Ba₃Al₂Si₂ (Immm) / r2SCAN meta-GGA / E_f: -0.46 eV atom⁻¹
CuZnO₂ (P3m1) / MACE-MPA-0 (machine-learned potential) / mean atomic volume: 12.1 Å³/atom
Ba₃NAs (Pm3̄m), +0.5% [111] uniaxial strain / r2SCAN meta-GGA (remark: doubtful: two programs disagree under PBEsol) / mean atomic volume: 31.8 Å³/atom
ordered Ba₀.₅Sr₀.₅TiO₃ (Fm3̄m), biaxial ε∥ = +1.5%, (001) plane / PET-OMat-S (machine-learned potential) / mean atomic volume: 13.0 Å³/atom
CrNbS₄ (Cmmm) / PET-OMat-S (machine-learned potential) / mean atomic volume: 19.3 Å³/atom
Ba₃ZrTi₂O₉ (Cmmm), +3% [100] uniaxial strain, lateral dimensions fixed / MACE-MPA-0+D3(BJ) (machine-learned potential) / elastic strain energy: 10.74 meV/atom / uniaxial tensile stress (negative in compression): 8.133 GPa
Ti₂PtNiSi₂ (P2₁/m) / revPBE / N(E) within ~0.4 eV of EF: 0.507 states/eV per atom
Ca₅CdO₆ (Cm) / PET-OMAD-S (machine-learned potential) / mean atomic volume: 15.9 Å³/atom
ordered Al₀.₇₅In₀.₂₅N (Pm3̄m), at 3 gigapascals / DFT (PBE) / direction-averaged optical dielectric constant: 5.883
ordered In₀.₂₅Ga₀.₂₅Al₀.₅Sb (P4̄m2) / AM05 / effective mass of electrons: 0.04 m_0
Pb2Mg3As2O2 (I4/mmm) / DFT (PBEsol) / E_f: -0.98 eV atom⁻¹
beryllium aluminum oxide (Pnma), [001]–[100] shear strain: +2.25% / DFT (PBE) / hole effective mass (harmonic mean over directions): 1.139 m_0 / elastic strain energy: 1.833 meV/atom / shear stress τ: 3.113 GPa
ordered Ta₀.₅Nb₀.₅N (Imm2) / DFT-LDA / calculated smallest valence-to-conduction band gap at the same k-point: 0.650 eV
tetragonal K2SnCl6 (P4/mnc) / r2SCAN meta-GGA / effective mass of electrons: 0.63 m_0
Al4AsSb3 (P-4m2) / revPBE (remark: doubtful: it includes the strain energy of another functional's geometry) / E_f: -0.24 eV atom⁻¹
ordered Sn₀.₂₅Ge₀.₂₅Si₀.₅O₂ (Cmm2) / DFT-LDA / hole effective mass (harmonic mean over directions): 1.496 m_0
Ru₉Pt (P6̄m2), biaxial ε∥ = -1.5%, (101̄0) plane / PET-MAD-S 1.6 (machine-learned potential) / mean atomic volume: 13.4 Å³/atom
ordered Cd₀.₅Zn₀.₅S (P4̄m2) / DFT (PBEsol) / calculated smallest valence-to-conduction band gap at the same k-point: 1.375 eV
AlB₅N₆ (P6̄2m) / DFT-LDA / calculated smallest valence-to-conduction band gap at the same k-point: 3.687 eV
Ge₂Si (Imma) / rev-vdW-DF2 / mean atomic volume: 22.7 Å³/atom
w-aluminum nitride, +1.6% [112̄0] uniaxial strain / PET-OMAD-S (machine-learned potential) / elastic strain energy: 2.527 meV/atom / uniaxial tensile stress (negative in compression): 4.729 GPa
lutetium scandate (P3m1) / WC / E_f: -3.52 eV atom⁻¹
ScAsO4 (I-4) / MACE-MPA-0 (machine-learned potential) / lowest ω_opt(Γ) (< 0 if imaginary): 95.92 1/cm
Co4TiAl3 (Im-3m) / EAM (force field) (remark: without LO-TO splitting) / highest Γ-point phonon frequency: 339 1/cm
ordered Al₀.₆₂₅In₀.₁₂₅Ga₀.₂₅Sb₀.₂₅As₀.₇₅ (Pm) / HSE06@PBE / calculated Eg: 1.29 eV
titanium aluminide (P4/nmm) / DFT (PBE) / N(E) within ~0.2 eV of EF: 0.964 states/eV per atom / average Fermi velocity: 3.226 10⁵ m/s
gold monochloride, nanosheet / PBE0@PBE / ionisation energy: 6.79 eV
FeCo₂MoO₆ (R3) / PBE+U / largest local magnetic moment (spin contribution): 4.250 Bohr magnetons
ordered In₀.₂₅Ga₀.₇₅P₀.₅As₀.₅ (Pmm2), biaxial ε∥ = +0.5%, (001) plane / DFT (PBEsol) / a-axis lattice constant: 4.006 Å / unit-cell edge length b: 4.018 Å / cell length c: 11.30 Å / crystallographic density Dx: 4.891 g/cm^3 / average nearest-neighbor distance: 2.428 Å / smallest first-neighbour distance of arsenic: 2.445 Å
ordered ZrSi₀.₇₅Ge₀.₂₅ (P2/m) / DFT (PBEsol) (remark: doubtful: it includes the strain energy of another functional's geometry) / E_f: -0.65 eV atom⁻¹
wurtzite cadmium sulphide (P6₃mc) / HSE06@PBE / calculated Eg: 1.98 eV; vs expt.: band gap = 2.4 eV (bulk)
STO (Amm2) / MACE-MPA-0 (machine-learned potential) / E_f: -3.30 eV atom⁻¹; vs expt.: SrTiO3 (Pm-3m): formation enthalpy = -400.9 kcal/mol (298 K)